When a Ga atom (neighbours O at 1.84, 1.85 and 1.86 Å; H at 1.59 Å; nearest metal Zn at 2.88 Å; 1.59 Å from the defect) at an O vacancy holding one H (charge -1; as H on metal; the missing O was bonded to 1 In and 2 Ga; nearest metals Ga at 1.6 Å, Ga at 1.8 Å, In at 2.3 Å, Zn at 3.2 Å and Zn at 3.2 Å) in low-density a-InGaZnO₄ (ρ = 4.75 g/cm³) is calculated with r2SCAN meta-GGA (remark: such values missed their lab check; a learned potential made the glass; metals trap two of the electrons, and in HSE06 such forms are almost never as stable as charge +1), the C_Q(⁷¹Ga) is 12.9 MHz and the electric-field-gradient (EFG) asymmetry η is 0.26.